Calculated properties

Q: What does rev-vdW-DF2 give for adsorbed CCHCHCHCH(C)O on Ru(101̄5)?
A: The shortest bond from adsorbate C to surface Ru is 2.00 Å, the shortest bond from adsorbate O to surface Ru is 1.94 Å, the longest C-C bond length within the adsorbate is 1.54 Å and the C-O bond length within the adsorbate is 1.44 Å.

Task: estimate the r2SCAN+rVV10 result for AlMe3 adsorbed on bare RuO₂(110) (adsorbed as the whole molecule, 0.85 per square nanometre) (remark: the slab's magnetism is unchecked; the slab's magnetism is probably much exaggerated; at best metastable, as a reacted form is lower in r2SCAN+rVV10).
Answer: shortest bond from adsorbate C to surface Ru 2.28 Å, shortest bond from adsorbate Al to surface O 1.84 Å and largest change in Al-C bond length on adsorption 0.155 Å